At the DFT (PBE) level, Au4Li (space group No. 166) (-1.5% biaxial strain in the (0001) plane) shows a strain normal to the (0001) plane of 2.370 %.
At the DFT (LDA) level, Chevrel phase LuMo6S8 (+2.4% biaxial strain in the (0001) plane) shows a strain normal to the (0001) plane of -1.353 %.
According to DFT (PBEsol), CoZn5O6 (space group No. 156) (+2% biaxial strain in the (0001) plane) has a strain normal to the (0001) plane of -2.094 %.
According to DFT (PBEsol), rhombohedral Sb (space group R-3m) (-1% biaxial strain in the (0001) plane) has a strain normal to the (0001) plane of 1.078 %.
According to DFT (PBEsol), Cu2CdSnO4 (space group No. 164) (+0.75% biaxial strain in the (0001) plane) has a strain normal to the (0001) plane of -0.562 %.
According to DFT (PBEsol), LiFe6Ge4 (space group No. 166) (+1.5% biaxial strain in the (0001) plane) has a strain normal to the (0001) plane of -0.746 %.
According to rev-vdW-DF2, WHfS4 (space group P-6m2) (-1.6% biaxial strain in the (0001) plane) has a strain normal to the (0001) plane of 0.559 %.
According to DFT (PBE), Ti3HfCN3 (space group No. 160) (+2% biaxial strain in the (0001) plane) has a strain normal to the (0001) plane of -1.200 %.
At the rVV10 level, W2SeTe3 (space group No. 156) (+3.6% biaxial strain in the (0001) plane) shows a strain normal to the (0001) plane of -1.853 %.
At the DFT (r2SCAN) level, InGaS3 (space group No. 161) (-1.5% biaxial strain in the (0001) plane) shows a strain normal to the (0001) plane of 1.091 %.
At the rev-vdW-DF2 level, Ge2SbAlSe5 (space group No. 156) (-1.6% biaxial strain in the (0001) plane) shows a strain normal to the (0001) plane of 1.401 %.
At the PBE+D3(BJ) level, Mo4S7Se (space group No. 156) (-1.5% biaxial strain in the (0001) plane) shows a strain normal to the (0001) plane of 0.533 %.
According to PBE+D3(BJ), 1T-SnSSe (+0.5% biaxial strain in the (0001) plane) has a strain normal to the (0001) plane of -0.492 %.
At the DFT (r2SCAN) level, WC-type NbN (space group No. 187) (-4.5% biaxial strain in the (0001) plane) shows a strain normal to the (0001) plane of 1.788 %.
According to DFT (PBEsol), 14H-SiC (space group P3m1) (-0.8% biaxial strain in the (0001) plane) has a strain normal to the (0001) plane of 0.182 %.
According to DFT (PBEsol), Li2NbBiO6 (space group R-3) (+2.4% biaxial strain in the (0001) plane) has a strain normal to the (0001) plane of -2.293 %.
According to DFT (PBE), SnGe2Si7 (space group No. 160) (+0.75% biaxial strain in the (0001) plane) has a strain normal to the (0001) plane of -0.285 %.
According to DFT (PBE), In2Ga5P7 (space group No. 160) (+1.5% biaxial strain in the (0001) plane) has a strain normal to the (0001) plane of -0.657 %.
At the DFT (PBE) level, SnSiGe2 (space group No. 160) (+3% biaxial strain in the (0001) plane) shows a strain normal to the (0001) plane of -1.105 %.
According to DFT (r2SCAN), Ti2TaW3 (space group No. 156) (+0.8% biaxial strain in the (0001) plane) has a strain normal to the (0001) plane of -0.778 %.
According to r²SCAN+D3(BJ), 1T-TiSe2 (space group No. 164) (+1% biaxial strain in the (0001) plane) has a strain normal to the (0001) plane of -0.796 %.
According to DFT (LDA), Y2Ni2SiTe (space group No. 160) (-2% biaxial strain in the (0001) plane) has a strain normal to the (0001) plane of 2.387 %.
According to PBE+D3(BJ), Al4Se3S (space group P3m1) (+1.6% biaxial strain in the (0001) plane) has a strain normal to the (0001) plane of -0.892 %.
At the DFT (PBEsol) level, SnGeSeTe (space group No. 160) (+3% biaxial strain in the (0001) plane) shows a strain normal to the (0001) plane of -3.105 %.
At the DFT (PBE) level, Y3Sc2InN6 (space group No. 156) (+1% biaxial strain in the (0001) plane) shows a strain normal to the (0001) plane of -0.494 %.
According to DFT (r2SCAN), KCaCO3F (space group No. 187) (-1% biaxial strain in the (0001) plane) has a strain normal to the (0001) plane of 0.476 %.
At the DFT (r2SCAN) level, PtCu (space group No. 156) (+1.5% biaxial strain in the (0001) plane) shows a strain normal to the (0001) plane of -1.327 %.
According to DFT (r2SCAN), YLuRu6C4 (space group No. 191) (+2.25% biaxial strain in the (0001) plane) has a strain normal to the (0001) plane of -1.295 %.
At the DFT (PBEsol) level, GeSi6 (space group No. 160) (-1% biaxial strain in the (0001) plane) shows a strain normal to the (0001) plane of 0.438 %.
At the DFT (PBE) level, LaLuAl2O6 (space group R32) (+1% biaxial strain in the (0001) plane) shows a strain normal to the (0001) plane of -0.468 %.
At the PBE+D3(BJ) level, Ga4Se3S (space group No. 156) (+1% biaxial strain in the (0001) plane) shows a strain normal to the (0001) plane of -0.651 %.
According to DFT (PBEsol), MgZn2-type ScFe2 (+2% biaxial strain in the (0001) plane) has a strain normal to the (0001) plane of -1.278 %.